Calculated properties

| crystal | space group | method | result |
|---|---|---|---|
| Cs2ZrP2 | Ibam | r2SCAN+rVV10 | mean Bader charge (Cs) 0.74 e; mean Bader charge (Zr) 1.78 e; mean Bader charge (P) -1.64 e |
| SrCo2Zn9 | I41/amd | r²SCAN | mean Bader charge (Sr) 1.36 e; mean Bader charge (Co) -0.28 e; mean Bader charge (Zn) -0.09 e |
| CaAg2Ga | Pnma | r²SCAN | mean Bader charge (Ca) 1.40 e; mean Bader charge (Ag) -0.61 e; mean Bader charge (Ga) -0.19 e |
| Na4PdU3N8 | C2/m | r²SCAN | mean Bader charge (Na) 0.85 e; mean Bader charge (Pd) 0.54 e; mean Bader charge (U) 2.47 e; mean Bader charge (N) -1.42 e |
| Ta4Ru5In | P4/mmm | r²SCAN | mean Bader charge (Ta) 1.26 e; mean Bader charge (Ru) -1.10 e; mean Bader charge (In) 0.46 e |
| Sr5Ca3Co6Fe2O24 | P1 | r2SCAN+U | mean Bader charge (Sr) 1.63 e; mean Bader charge (Ca) 1.63 e; mean Bader charge (Co) 1.75 e; mean Bader charge (Fe) 1.96 e; mean Bader charge (O) -1.14 e |
| Na4SeS | I4_1/amd | r2SCAN+rVV10 | mean Bader charge (Na) 0.83 e; mean Bader charge (Se) -1.64 e; mean Bader charge (S) -1.66 e |
| Ca2Pt2Ge3 | Cmcm | r²SCAN | mean Bader charge (Ca) 1.39 e; mean Bader charge (Pt) -0.93 e; mean Bader charge (Ge) -0.30 e |